[r²SCAN+rVV10] C34H32N2S2 (P-1): mean Bader basin volume (C) = 10.3 Å³, mean Bader basin volume (H) = 6.6 Å³, mean Bader basin volume (N) = 10.2 Å³, mean Bader basin volume (S) = 25.1 Å³
[r2SCAN] stannite InZn2CuSe4: mean Bader basin volume (Cu) = 15.5 Å³, mean Bader basin volume (Zn) = 14.9 Å³, mean Bader basin volume (In) = 20.8 Å³, mean Bader basin volume (Se) = 30.7 Å³
[r²SCAN+rVV10] trigonal Ti3P2S8 (P-3m1): mean Bader basin volume (Ti) = 9.3 Å³, mean Bader basin volume (P) = 19.7 Å³, mean Bader basin volume (S) = 28.0 Å³
[r2SCAN] monoclinic BiPd4As (C2/c): mean Bader basin volume (Pd) = 17.0 Å³, mean Bader basin volume (Bi) = 21.8 Å³, mean Bader basin volume (As) = 15.7 Å³
[r²SCAN+rVV10] monoclinic RuCaF6 (C2/m): mean Bader basin volume (Ca) = 12.1 Å³, mean Bader basin volume (Ru) = 10.6 Å³, mean Bader basin volume (F) = 13.7 Å³
[r2SCAN] monoclinic Ag2CuPd2 (C2/c): mean Bader basin volume (Pd) = 16.2 Å³, mean Bader basin volume (Cu) = 12.2 Å³, mean Bader basin volume (Ag) = 15.7 Å³
[r²SCAN+rVV10] tetragonal AuBaTe2 (I-42d): mean Bader basin volume (Ba) = 29.0 Å³, mean Bader basin volume (Au) = 26.3 Å³, mean Bader basin volume (Te) = 37.6 Å³
[r²SCAN+U] monoclinic ReCe4Br5 (C2/m): mean Bader basin volume (Ce) = 23.9 Å³, mean Bader basin volume (Re) = 35.2 Å³, mean Bader basin volume (Br) = 40.9 Å³